Computed values

Q: What does a mean-field microkinetic model on rev-vdW-DF2 (worse than guessing on published processes) give for thermal ALD of Ni on Ni(111) from Ni(CH2CHCH2)Cp, then H2O (doses: 10 Pa for 2 s then 100 Pa for 10 s, with 5 s purges) (remark: this model missed its lab check; may miss an oxide, with no Hubbard U; the model has no sink for the precursor's carbon, so any that stays limits growth; no growth of Ni, with solid C favoured; that may be false, as this functional puts deposition too far uphill)?
A: The net Ni growth per cycle (100 °C) is 0.00 atoms/nm² and the net Ni growth per cycle (200 °C) is 0.00 atoms/nm².